Compound & Space group & Functional & Density of states within about 0.4 eV of the Fermi level [states/eV per atom] \\
\hline
NbWIr2O8 & Pm & DFT (PBEsol) & 0.401 \\